First-principles data

Task: estimate the hybrid DFT (HSE06) result for monoclinic Pt4Sr3BaTe4 [C2/m, no. 12] (under uniaxial strain of +1% in the [010] direction, other dimensions fixed).
Answer: energy relative to the unstrained structure 1.407 meV/atom and uniaxial stress (tension positive) 1.575 GPa

Q: What does PET-MAD-S 1.6+D3(BJ) (machine-learned potential) give for orthorhombic GeAsSe [Pnna, no. 52] (biaxial ε∥ = +1.5%, (001) plane)?
A: The energy relative to the unstrained structure is 3.112 meV/atom and the average in-plane stress (tensile positive) is 1.272 GPa.